Computed values

formula & symmetry & case & method & net magnetization [μB per atom] & lab value \\
\hline
Ni$_2$HfTiO$_6$ & R3, No. 146 & +1.6% (0001) biaxial strain & LDA+U & 0.4 & - \\
Mn6Ga2CN & P4/mmm & -2.25% uniaxial strain along [001], other dimensions held & DFT (PBE) & 0.7 & - \\
cubic Heusler Ni$_2$MnGa & - & - & DFT (PBEsol) & 1.0 & saturation moment per atom = 1.04 μB \\
Co2BeGa & Fm-3m & on the lattice of Co2MnGa & DFT (PBE) & 0.0 & - \\
Pd$_3$Ni$_4$ & R-3m, No. 166 & alternating spin-up and spin-down (11-20) planes & DFT (PBEsol) & 0.0 & - \\
BaMnF$_4$ & Cmc2$_1$, No. 36 & using the BaCuF$_4$ cell parameters & optB88-vdW & 0.8 & - \\
Ti$_4$Co$_5$Ni & P4/mmm, No. 123 & - & r2SCAN meta-GGA & 0.6 & - \\
KLaRu2O6 & I-42m & +1.5% biaxial strain in the (001) plane & r2SCAN meta-GGA & 0.4 & - \\